Simulation summary

## hydroxylated monoclinic HfO2(001), with 7.6 bridging OH per nm², F atom (bonded to Mo; F-Mo 1.85 Å; one of 3 alike) of intact adsorbed MoF6, coverage 0.95 per nm²
r2SCAN ΔSCF on r2SCAN+rVV10 geometries results
remark: its lab check passed, but had no case like this; at best metastable, as a reacted form is lower; less sure, as electrons probably drifted into a level that the hole pulls down
core-level F 1s binding energy (from the vacuum level of the adsorbate-free surface, calibrated to one measured line): 689.57 eV